[PBEsol] amorphous InGaZnO4 with 6.9 OH per nm², band of the skeletal bend at N bonded to two C and Si (mixed with the torsion of CH3 bonded to C; skeletal bend at CH2 bonded to C and N; the lower in wavenumber of 2 such; one mode per cell) at the reacting site before the step O-H* + O-SiH2(NEt2)* → (O)2SiH2* + HNEt2 (earlier: SiH2(NEt2)2 binds at O-H and loses NEt2 as HNEt2), 1.2 nm² cell (remark: such values missed their lab check in r2SCAN+rVV10; one small patch, and a learned potential made the glass): harmonic wavenumber = 293 1/cm
[RPBE//r2SCAN+rVV10] LaF3 (0001), reaction La* + 3 F* + 2 Hdmae(g) → La vacancy + LaF(dmae)2(g) + 2 HF(g) (dmae = 2-dimethylaminoethoxide) at a top La atom (originally bonded to 9 F), 1.33 nm² supercell (remark: r2SCAN+rVV10 missed its lab check on which materials etch): energy of the overall reaction per atom removed = 3.93 eV
[r2SCAN on r2SCAN+rVV10 geometries] bare GaN(10-10), C atom (bonded to 3 H and Pt; C-Pt 2.07 Å) of intact adsorbed Pt(MeCp)Me3, coverage 1.01 per nm² (remark: partly dissociated, with a bond stretched by over 18%; at best metastable, as a reacted form is lower): C Bader charge (ground state) = -0.16 e, C Bader charge (core-hole state, incl. hole charge) = -1.05 e, increase in the adsorbate's Bader electron population with the core hole (an overestimate of the charge transfer) = 0.20
[HSE06 on r2SCAN geometries] amorphous In2O3, In atom (bonded to 6 O; to 5 O without the defect; 2.54 Å from the defect) at interstitial H (charge -1; as a hydroxyl; nearest metals In at 2.4 Å, In at 2.5 Å, In at 2.7 Å, In at 2.9 Å and In at 2.9 Å) (remark: such values missed their lab check, which had only other elements; a learned potential made the glass; it may ionize in a larger cell; metals trap two of the electrons, and in HSE06 such forms are almost never as stable as charge +1; includes a lasting rearrangement of the glass): ¹¹⁵In nuclear quadrupole coupling constant (C_Q) = 286 MHz
[HSE06 ΔSCF on r2SCAN+rVV10 geometries] non-crystalline Al2O3 carrying 7.2 OH per nm² of surface, O atom (bonded to C and Hf, and to Al of the surface) of intact adsorbed Hf(OtBu)4, adsorbate coverage of 0.45 per nm² (remark: its lab check passed, but had no case like this; one small patch, and a learned potential made the glass; the surface is metastable, as it has a lower form; partly dissociated, with a bond stretched by over 18%; a bond of the surface opens): O 1s BE (vs. E_vac of the adsorbate-free surface, one-point calibration to experiment) = 536.32 eV, ΔEB(O 1s) relative to the substrate line = 0.33 eV
[HISS + transition-state theory with a kT/h prefactor] regular (non-defect) O atom near the Si4O5N2-on-Si(001) interface, 0.2 Å into the Si from interface 1, total charge +1, reaction: H in a bond of the channel → H on the interface's O (remark: one path at one site in one model; an end point may not be fully relaxed; more than one step, with one saddle converged; not checked against measurements): log10 of the backward rate constant in s⁻¹, including ZPE correction, at 125 °C = -1.3, log10 of the backward rate constant in s⁻¹, including ZPE correction, at 400 °C = 4.8
[r2SCAN+rVV10] PCl3 adsorbed on bare monoclinic HfO2(-111), coverage 0.76 per nm², intact (remark: at best metastable, as a reacted form is lower in r2SCAN+rVV10): Q_Bader(adsorbate), net = 0.01 e, adsorption-induced vacuum level shift = 1.26 eV
[r²SCAN] amorphous Ga-Zn-O with Ga:Zn = 1:2, O atom (bonded to 1 Ga and 2 Zn; 2.67 Å from the defect) at an O vacancy holding one H (charge -1; as H on metal; the missing O was bonded to 1 Ga and 2 Zn; nearest metals Zn at 1.4 Å, Ga at 1.6 Å, Zn at 2.3 Å, Zn at 3.2 Å and Zn at 3.3 Å) (remark: such values missed their lab check; a learned potential made the glass; metals trap two of the electrons, and in HSE06 such forms are almost never as stable as charge +1): ¹⁷O NMR quadrupolar coupling parameter C_Q = 4.85 MHz, ηQ = 0.75
[r2SCAN+rVV10] initially bare anatase TiO2(101), after adsorbing 7.8 HCl per nm², 1.16 nm² cell (remark: a rebuilt layer, which a real surface needn't reach): dbb(Ti–O), mean over intact back bonds, before modification, surface Ti bonded to 1 added Cl = 1.927 Å
[RPBE] a regular Al-O bond near the interface of Al2O3 on As-terminated In0.5Ga0.5As(001), 1.7 Å into the amorphous Al2O3 from interface 1, the upper As-terminated (001) face of In0.5Ga0.5As against Al2O3, total charge 0, reaction: Al-O + H2 → Al-H + H-O (remark: one path at one site in one model; may include a change elsewhere in the stack; not checked against measurements): activation barrier in the forward direction = 0.84 eV, reverse barrier = 1.31 eV, reaction energy = -0.47 eV
[r²SCAN] amorphous In-Ga-Zn oxide (In:Ga:Zn = 2:1:2), Zn atom (bonded to 4 O at 1.88 to 2.01 Å), defect-free, quenched sample 6 (remark: such values missed their lab check; a learned potential made the glass): QCC C_Q for Zn-67 = -18.0 MHz, ηQ = 0.81
[HSE06 ΔSCF on r2SCAN geometries] amorphous In-Ga-O with In:Ga = 3:1, Ga atom (neighbours O at 1.82, 1.83, 1.88 and 1.94 Å; nearest metal In at 3.03 Å), melt-quench model no. 8, without defects (remark: not checked against measurements; a learned potential made the glass): core-electron binding energy shift ΔCEBE of Ga 2p from the Ga mean in the defect-free film = 0.21 eV
[transition-state theory on HSE06-D3(BJ)//r2SCAN+rVV10] α-cristobalite SiO2(101) slab with 4.9 single Si–OH groups per square nanometer of surface, reaction O-Mg(C5H5)* + H2O2 → O-Mg(OOH)* + CpH (co-reactant's ligand exchange; following O-H* + MgCp2 → O-Mg(C5H5)* + CpH; the grafted Mg is bonded to one O and one OH of the surface), cell area 1.63 nm² (remark: r2SCAN+rVV10 missed its lab check on barriers; a lower path may exist; the products lie above the transition state): log10 of the gas-surface reaction rate per available site (s⁻¹) at a reactant partial pressure of 1 Torr and 300 °C = 4.8, log10 of the gas-surface reaction rate per available site (s⁻¹) at a reactant partial pressure of 1 Torr and 400 °C = 4.4, decadic logarithm of the unimolecular rate constant (s⁻¹) for reaction of the adsorbed complex at 100 °C = 7.8, decadic logarithm of the unimolecular rate constant (s⁻¹) for reaction of the adsorbed complex at 200 °C = 8.8, decadic logarithm of the unimolecular rate constant (s⁻¹) for reaction of the adsorbed complex at 300 °C = 9.5, decadic logarithm of the unimolecular rate constant (s⁻¹) for reaction of the adsorbed complex at 400 °C = 10.0
[HISS] interstitial O near the SiO2/Si0.5Ge0.5(001) interface, with the Si0.5Ge0.5 strained to Si, 3.7 Å into the amorphous SiO2 from interface 2, bonded to 1 O + 1 Si at charge 0, bonded to 2 Si at charge -2, Fermi level at the VBM of Si0.5Ge0.5, against O2 molecules (remark: one site in one model; not converged with the cell's size; its depth differs with its charge; not checked against measurements): formation energy (q = -2) = 1.10 eV
[r2SCAN with a full core hole] amorphous oxide with a metal composition of In:Ga:Zn = 4:2:3, O atom (of a hydroxyl; neighbours In at 2.13 Å (which has 5 O), Zn at 2.16 Å (4 O), In at 2.22 Å (5 O); H at 0.976 Å; 0.98 Å from the defect) at interstitial H (charge +1; as a hydroxyl; nearest metals In at 2.6 Å, In at 2.7 Å, Zn at 2.9 Å, In at 3.2 Å and In at 3.3 Å), broadening width 1 eV, energies corrected to reproduce the experimental peak in ZnO (remark: such values missed their lab check; a learned potential made the glass): rising-edge energy at 0.25 Mb in the O K-edge absorption spectrum = 533.38 eV, O K-edge XAS centroid (528–548 eV) = 539.47 eV, location of the 1st of 3 maxima in the O K-edge absorption cross-section = 535.7 eV, energy of the 2nd of 3 maxima in the oxygen K-edge X-ray absorption spectrum = 538.4 eV, energy of the 3rd of 3 absorption maxima at the oxygen K edge = 544.2 eV
[PBEsol on rescaled r2SCAN geometries] Ti5Si3 [P63/mcm], B trapped at a vacancy of Si (remark: not checked against measurements): log₁₀(N_vac/N_host) for a trapped B fraction of 0.5 at T = 100 °C = -24.6, log₁₀(N_vac/N_host) for a trapped B fraction of 0.5 at T = 400 °C = -14.2, log₁₀(N_vac/N_host) for a trapped B fraction of 0.5 at T = 800 °C = -9.4